TM gives the (110) facet of Hf₂RhAu₃ in P4mm (9.8 Å thick film) an electron work function of 4.61 eV.
MS-PBEl gives the (10-10) facet of NaGeSb in P6₃mc (13.9 Å thick film) an electron work function of 3.69 eV.
LDA gives the (110) facet of Hf₃FeRh₂ in P4/mmm (8.8 Å thick film) an electron work function of 3.97 eV.
r²SCAN+rVV10 gives the (10-11) facet of W₄Ni₉ in R-3m (11.8 Å thick film) an electron work function of 4.80 eV.
BEEF-vdW predicts that the (110) facet of MnFe₃Ni₂ in P4mm (8.0 Å thick film) has an electron work function of 4.79 eV.
r2SCAN predicts that the (100) facet of Ir₂Si in Pnma (5.3 Å thick film) has an electron work function of 5.16 eV.
WC gives the (001) surface of PdAuCu3 in C2/c (6.5 Å film) an electron work function of 5.02 eV.
HISS predicts that the (10-11) facet of Ti₈Ta₆Al in R-3 (11.8 Å thick film) has an electron work function of 3.57 eV.
r2SCAN gives a (100) slab of NiAgZn₄ (film thickness ca. 13 Å, Miller indices {001} in the underlying tetragonal lattice, Cd substitution at the outermost Zn positions) an electron work function of 3.85 eV.
BLYP predicts that the (001) facet of ScNbSi in P4/nmm (14.6 Å thick film) has an electron work function of 1.77 eV.
LDA predicts that the (001) facet of PuPt in Cmcm (17.0 Å thick film) has an electron work function of 3.67 eV.
r2SCAN gives the (001) facet of CrCoP in Pnma (6.6 Å thick film) (remark: doubtful) an electron work function of 4.13 eV.